Computed values

Crystal	Case	Method	Remark	Log10 of the rate constant of the reaction from the adsorbed state in s⁻¹ (250 °C)
a-HfO₂ with an OH site density of 6.7 sites/nm²	reaction O-H* + Y(MeCp)3 → O-Y(MeCp)2* + MeCpH (Y(MeCp)3 = tris(methylcyclopentadienyl)yttrium) at a full inhibitor layer of butanethiol (bound by BuSH + OH* → C4H9S* + H2O; 3.3 per nm²), 1.19 nm² supercell, gas pressure 10 Pa	transition-state theory on ωB97M-V//r2SCAN+rVV10	not checked against measurements; a spectator ligand has slipped on or left its metal; a surface atom is drawn up, over an unknown barrier; an unconfirmed saddle; crowded by its periodic images; one patch of a glass that a learned potential made; with estimated vibrations	-11.7
bare Cu(111)	reaction HfCp(OMe)3 → Hf(OMe)3* + C5H5* (HfCp(OMe)3 = (cyclopentadienyl)trimethoxohafnium) at a full inhibitor layer of butanethiol (bound by BuSH → C4H9S* + ½ H2; 6.1 per nm²), 1.48 nm² cell, gas at 10 Pa	transition-state theory on rev-vdW-DF2//r2SCAN+rVV10	not checked against measurements; a structure isn't fully relaxed; a surface atom is drawn up, over an unknown barrier; from a constrained structure, not a true saddle; its electronic state is in doubt; with estimated vibrations	-28.5